DFT results

ilmenite-type zinc metasilicate, (0001) surface plane
functional: DFT (r2SCAN)
remark: on (0001), next to O and Zn
dissociation barrier of adsorbed H2 (r2SCAN): 0.76 eV
r2SCAN activation energy for H2 dissociation from the gas phase: 0.63 eV
r2SCAN energy of H2 fragments coadsorbed on neighboring sites: 0.01 eV
r2SCAN TS energy for H2 dissociation relative to the gas-phase molecule and clean surface: 0.63 eV

Na3LaMo4O12 in Im-3
functional: DFT (r2SCAN)
modulus of rigidity: 99 GPa
E-modulus: 246 GPa

NaTh2S3 in C2/m
functional: DFT (r2SCAN)
magnetic moment per atom: 0.0 μB per atom

Sr2CuO2Cl in R-3m, (10-14) surface
functional: DFT (r2SCAN)
γ_surf: 0.6 J m-2

CuV2O5 in P-1
functional: hybrid DFT (HSE06)
theoretical E_gap: 1.0 eV

Ag5Nb8O24 in P1
functional: DFT (r2SCAN)
formation energy per atom: -2.2 eV/atom

La2TiIrO6 in P2_1/c
functional: DFT (r2SCAN)
formation energy per atom: -2.9 eV/atom

Ba8Lu3HfTa4O24 in Pm-3m
functional: DFT (r2SCAN)
magnetic moment per atom: 0.0 μB per atom